Simulation summary

compound	system	method	nearest-neighbour B–S distance, charge state +1 [Å]	B dopant offset from the lattice site at q = +1 [Å]
rocksalt PbS	point defect B_Pb	DD-RSH-CAM	1.82	1.41